Computed values

formula	symmetry	case	method	COOH adsorption energy (BEEF-vdW) [eV]	ΔE(*COOH) − ΔE(*HCOO) from DFT with BEEF-vdW [eV]	HCOO adsorption energy (BEEF-vdW) [eV]
CaCu2Si2	I4/mmm	(112) slab	BEEF-vdW, on RPBE's structures	-1.43	0.72	-2.15